Simulation summary

With DFT (r2SCAN), we obtain for cubic FeSi$_{31}$ (No. 217) a magnetic moment of 0.00 μB per atom. With r2SCAN+rVV10, we obtain for inverse perovskite Ba$_{3}$PbO a magnetic moment of 0.00 μB per atom. With r2SCAN+rVV10, we obtain for AlB2-type ZrB2 (P6/mmm) a magnetic moment of 0.00 μB per atom. Calculations on cubic Si$_{31}$Bi (No. 217) with hybrid DFT (HSE06) yield a magnetic moment of 0.00 μB per atom.